Computed values

When Pt₃TiSc₂(110) [P4/mmm, tetragonal] is calculated with DFT-r2SCAN, the work function is 3.70 eV. When the (010) surface of Hf3Fe2Si3 [Cmcm] (no spin) is calculated with DFT (LDA), the work function is 3.97 eV. When Sc₅Se₄(120) [I4/m, tetragonal] is calculated with DFT-r2SCAN, the work function is 3.00 eV. When V₅Ge₃(111) [I4/mcm, tetragonal] is calculated with r2SCAN+rVV10, the work function is 4.38 eV. We ran r2SCAN+rVV10 on the (011) surface of La5As4Te [Immm] and found that its work function is 3.38 eV. When Ga₃Nb₂Hf₃(112̄1) [P6₃/mcm, hexagonal] is calculated with DFT-r2SCAN, the work function is 4.20 eV. We ran DFT-r2SCAN on 6H-perovskite Ir₂MgBa₃O₉(112̄2) and found that its work function is 4.46 eV. We ran DFT-PBEsol on the (11-20) surface of La3Pd4 [R-3] and found that its work function is 3.35 eV. When the (001) surface of NpRuGa2 [P21/m] is calculated with DFT-r2SCAN, the work function is 3.20 eV. We ran DFT-r2SCAN on AlFe₃Zr₂(101̄1) [P6₃/mmc, hexagonal] and found that its work function is 3.50 eV. We ran DFT-r2SCAN on Nb₅Ta₄Ti₂(014̄) [P1̄, triclinic] and found that its work function is 4.66 eV. We ran DFT-r2SCAN on Ti₂Zr₃Ge₃(0001) [P6₃/mcm, hexagonal] and found that its work function is 3.29 eV. When Lu₂CTe(101̄2) [P6₃/mmc, hexagonal] is calculated with r2SCAN+rVV10, the work function is 3.07 eV. We ran r2SCAN+rVV10 on Tc₂NbTi(311) [Fm3̄m, cubic] and found that its work function is 3.86 eV. When AlGdSi(110) [I4₁md, tetragonal] is calculated with DFT-r2SCAN, the work function is 3.97 eV. When Hg₂Ti₄N(110) [Fd3̄m, cubic] is calculated with r2SCAN+rVV10, the work function is 3.80 eV.